Simulation summary

Compound, Case, Theory, Remark, Result
amorphous Si3N4 with 4.3 NH2 and 4.3 NH per nm², "reaction [C8H17O3P]H* + MoO2Cl2 → [C8H17O3P]MoO2Cl* + HCl at a full inhibitor layer of octylphosphonic acid (bound by OctPO3H2 + NH2* → PC8H18O3* + NH3; 4.3 per nm²), less one molecule per cell,, 1.16 nm² cell, gas at 10 Pa", transition-state theory on HSE06-D3(BJ)//r2SCAN+rVV10, not checked against measurements; an unconfirmed saddle; its edge-sharing tetrahedra may be unusually reactive; one patch of a glass that a learned potential made; the reference layer relaxed to a lower form; the slab has a lower form; with estimated vibrations, k_B T² d ln k/dT for the reaction from the adsorbed state at 400 °C 0.47 eV; base-10 logarithm of the unimolecular rate constant from the adsorbed state in s⁻¹ at 400 °C 8.2; log10 of the reaction probability at 400 °C -4.8
"methylated amorphous SiO2 (a model of SiOCH), with 2.8 Si-CH3 and 1.4 OH per nm², carrying the product of Mo(CO)6 → Mo(CO)5* + CO", "H2 adsorbed, 1.45 nm² cell, gas at 10 Pa", transition-state theory on rev-vdW-DF2//r2SCAN+rVV10, not checked against measurements; one patch of a glass that a learned potential made; the slab may have a lower form, "log10 θ_mol,eq (fractional, non-reactive) at 250 °C -7.2"